Crystal & Symmetry & Method & Remark & Result & measured \\
\hline
Gd$_{6}$Al$_{9}$SiO$_{23}$N & C2, #5 & r2SCAN & the magnetic order is undecided & largest atomic magnetic moment 6.88 μB; magnetisation μ$_{0M}$ 0.18 T; magnetic energy difference ΔE = E$_{other}$ − E$_{FM}$ (lowest-energy other order) -1 meV per magnetic atom & - \\
manganese titanium tin oxide Mn$_{2}$Ti$_{3}$SnO$_{12}$ & C2/m, #12 & r2SCAN+U & - & largest atomic magnetic moment 2.45 μB; magnetisation μ$_{0M}$ 0.00 T; magnetic energy difference ΔE = E$_{other}$ − E$_{FM}$ (lowest-energy other order) -10 meV per magnetic atom & - \\
nickel tantalum oxide Ni$_{3}$Ta$_{7}$O$_{19}$ & P6$_{3}$/m, #176 & r2SCAN & the magnetic order is undecided & largest atomic magnetic moment 0.91 μB; magnetisation μ$_{0M}$ 0.10 T; magnetic energy difference ΔE = E$_{other}$ − E$_{FM}$ (lowest-energy other order) 0.0 meV per magnetic atom & - \\
Fe-Ni-Pt compound Fe$_{2}$NiPt & I4/mmm, #139 & r2SCAN & the magnetic order is undecided & largest atomic magnetic moment 3.11 μB; magnetisation μ$_{0M}$ 1.63 T; spin polarization ratio at the Fermi energy (absolute value) 54 % & Fe2NiPt (L1_0, P4/mmm): saturation magnetisation 1.66 T (film on MgO, nominal 25 at.% Ni, SQUID magnetometry) \\
hexagonal MnRe4C3 & P-6m2, no. 187 & r2SCAN & - & largest atomic magnetic moment 2.28 μB; magnetisation μ$_{0M}$ 0.00 T; spin polarization ratio at the Fermi energy (absolute value) 0.00 %; magnetic energy difference ΔE = E$_{other}$ − E$_{FM}$ (lowest-energy other order) -152 meV per magnetic atom & - \\
Sc3MgCo4Si4 & Pm & r2SCAN & - & largest atomic magnetic moment 0.81 μB; magnetisation μ$_{0M}$ 0.00 T; spin polarization ratio at the Fermi energy (absolute value) 0.00 %; magnetic energy difference ΔE = E$_{other}$ − E$_{FM}$ (lowest-energy other order) -27 meV per magnetic atom & - \\
K-Pt compound K$_{2}$Pt & I4/mcm, #140 & r2SCAN & the magnetic order is undecided & largest atomic magnetic moment 0.07 μB; magnetisation μ$_{0M}$ 0.03 T; spin polarization ratio at the Fermi energy (absolute value) 20 % & - \\
Ni3Cu & I4/mmm & r2SCAN & - & largest atomic magnetic moment 0.76 μB; magnetisation μ$_{0M}$ 0.53 T; spin polarization ratio at the Fermi energy (absolute value) 63 %; magnetic energy difference ΔE = E$_{other}$ − E$_{FM}$ (lowest-energy other order) 56 meV per magnetic atom & - \\